{"compound": "ordered Cd0.5Hg0.5SnSe", "space_group": "Pmma", "system": "2/2 superlattice", "method": "SCAN", "remark": "doubtful", "density of states within about 0.4 eV of the Fermi level [states/eV per atom]": 0.150}